First-principles data

* Sc2GeN [P63/mmc, #194], (10-10) surface plane, film thickness 13.9 Å: HSE mean density of states in a window of roughly ±0.2 eV centred on EF 0.280 states/eV per atom
* VNiGe [P21/m, #11], (0 1 0) surface plane, film thickness 8.1 Å: r2SCAN+rVV10 mean density of states in a window of roughly ±0.2 eV centred on EF 0.830 states/eV per atom
* NiAs-type IrSb, (11-20) surface plane, film thickness 8.0 Å: GGA-PBEsol (remark: doubtful) mean density of states in a window of roughly ±0.2 eV centred on EF 0.583 states/eV per atom
* Ir5Pt [P4/mmm, #123], (1 0 1) surface plane, film thickness 10.6 Å: r²SCAN mean density of states in a window of roughly ±0.2 eV centred on EF 1.047 states/eV per atom
* auricupride (AuCu3): GGA-PBEsol mean density of states in a window of roughly ±0.2 eV centred on EF 0.262 states/eV per atom, mean Fermi speed 8.518 10⁵ m/s
* Pd2Au2Al [I4/mmm, #139], (1 1 0) surface plane, film thickness 8.2 Å: r²SCAN mean density of states in a window of roughly ±0.2 eV centred on EF 0.251 states/eV per atom
* Sc2PdZn6 [C2/m], (100) surface, 9.0 Å film: GGA-PBEsol mean density of states in a window of roughly ±0.2 eV centred on EF 0.615 states/eV per atom
* CaMg4Au2 [P42/mnm, #136], (0 0 1) surface plane, film thickness 11.1 Å: GGA-PBEsol (remark: doubtful) mean density of states in a window of roughly ±0.2 eV centred on EF 0.467 states/eV per atom
* Co3Zn [R-3m, #166]: r²SCAN mean density of states in a window of roughly ±0.2 eV centred on EF 0.579 states/eV per atom, mean Fermi speed 4.279 10⁵ m/s, near-EF spin polarization -52.83 %, isotropic shear modulus μ (Hill approximation) 80.89 GPa, Young's modulus (Voigt–Reuss–Hill average) 211.2 GPa, stiffness matrix element C11 340.5 GPa
* TiNi2Cu [Pmmn, #59], (1 0 0) surface plane, film thickness 4.2 Å: r2SCAN+rVV10 mean density of states in a window of roughly ±0.2 eV centred on EF 0.661 states/eV per atom
* Y3BiTe2 [C2/m, #12]: GGA-PBEsol (remark: doubtful: it relaxed to a cell whose proportions differ from the given one's by over 8%) mean density of states in a window of roughly ±0.2 eV centred on EF 0.481 states/eV per atom, isotropic shear modulus μ (Hill approximation) 30.46 GPa, Young's modulus (Voigt–Reuss–Hill average) 79.11 GPa, Poisson's ratio (Voigt–Reuss–Hill average) 0.299, longitudinal sound speed in the polycrystalline material 3.889 km s⁻¹, isotropic aggregate VS 2.084 km s⁻¹
* BaPdSn3, (100)-oriented film, with a thickness of about 10 Å: DFT-LDA (remark: doubtful) mean density of states in a window of roughly ±0.2 eV centred on EF 0.459 states/eV per atom
* FeIr4Zn [P4/mmm], (101) surface, 10.5 Å film: HSE (remark: not the ground state) mean density of states in a window of roughly ±0.2 eV centred on EF 0.590 states/eV per atom, near-EF spin polarization -5.91 %, largest single-site spin moment (m_max) 3.530 μ_B
* Pu2Pd2In [P4/mbm, #127], (1 0 1) surface plane, film thickness 6.9 Å: DFT-LDA (remark: not the ground state) mean density of states in a window of roughly ±0.2 eV centred on EF 3.921 states/eV per atom, near-EF spin polarization 86.89 %, largest single-site spin moment (m_max) 5.051 μ_B
* IrAuSn4 [P4/mmm, #123], (1 0 1) surface plane, film thickness 15.0 Å: HISS mean density of states in a window of roughly ±0.2 eV centred on EF 0.316 states/eV per atom
* TiMnSb [P4/nmm, #129], (1 0 0) surface plane, film thickness 6.1 Å: r²SCAN (remark: doubtful) mean density of states in a window of roughly ±0.2 eV centred on EF 0.486 states/eV per atom, near-EF spin polarization 5.08 %, largest single-site spin moment (m_max) 2.610 μ_B
* Ti2WAl [P4/mmm], (110) surface, 6.8 Å film: GGA-PBEsol mean density of states in a window of roughly ±0.2 eV centred on EF 1.234 states/eV per atom
* MgNi2Al [P4/mmm, #123], (1 1 0) surface plane, film thickness 8.1 Å: DFT-LDA mean density of states in a window of roughly ±0.2 eV centred on EF 0.597 states/eV per atom
* Ca6Pd2Ge [P-62m, #189], (10-10) surface plane, film thickness 20.1 Å: HSE mean density of states in a window of roughly ±0.2 eV centred on EF 0.562 states/eV per atom
* Sc2HfIn3 [P4/mmm, #123], (1 1 0) surface plane, film thickness 4.5 Å: HSE mean density of states in a window of roughly ±0.2 eV centred on EF 0.837 states/eV per atom
* YAu6Al [C2/m, #12], (0 1 0) surface plane, film thickness 8.6 Å: GGA-PBEsol (remark: doubtful) mean density of states in a window of roughly ±0.2 eV centred on EF 0.371 states/eV per atom
* V9W [P21/m, #11], (0 1 0) surface plane, film thickness 8.4 Å: r²SCAN mean density of states in a window of roughly ±0.2 eV centred on EF 1.364 states/eV per atom
* TiAuCuIn [F-43m, #216]: HSE mean density of states in a window of roughly ±0.2 eV centred on EF 0.412 states/eV per atom, mean Fermi speed 5.016 10⁵ m/s
* B2 BeCu, (1 1 0) surface plane, film thickness 20.7 Å: HSE mean density of states in a window of roughly ±0.2 eV centred on EF 0.209 states/eV per atom
* Au6GeBi2 [P-3m1, #164], (0001) surface plane, film thickness 5.8 Å: DFT-LDA (remark: doubtful) mean density of states in a window of roughly ±0.2 eV centred on EF 0.354 states/eV per atom
* Hf2Ti4In2C [I4/mmm, #139], (1 0 1) surface plane, film thickness 9.8 Å: HSE mean density of states in a window of roughly ±0.2 eV centred on EF 0.758 states/eV per atom
* Heusler HfPd2Sn [Fm-3m, #225], (1 1 0) surface plane, film thickness 6.9 Å: HSE mean density of states in a window of roughly ±0.2 eV centred on EF 0.531 states/eV per atom
* Fe7Ni2 [P-3m1, #164], (0001) surface plane, film thickness 21.9 Å: GGA-PBEsol mean density of states in a window of roughly ±0.2 eV centred on EF 1.210 states/eV per atom, near-EF spin polarization -58.93 %, largest single-site spin moment (m_max) 2.798 μ_B
* La2Rh2Zn, (001)-oriented film, thickness ≈ 12 Å, indices referred to the ordered cell, Co substituted for the outermost Rh: optB88-vdW mean density of states in a window of roughly ±0.2 eV centred on EF 0.662 states/eV per atom
* CaYPt4Sn2 [P-6m2, #187], (11-20) surface plane, film thickness 11.3 Å: HISS mean density of states in a window of roughly ±0.2 eV centred on EF 0.393 states/eV per atom
* Nb2VMo [F-43m, #216]: GGA-PBEsol mean density of states in a window of roughly ±0.2 eV centred on EF 1.166 states/eV per atom, mean Fermi speed 5.018 10⁵ m/s
* Cu2Sb3 [R-3c, #167]: r²SCAN mean density of states in a window of roughly ±0.2 eV centred on EF 0.348 states/eV per atom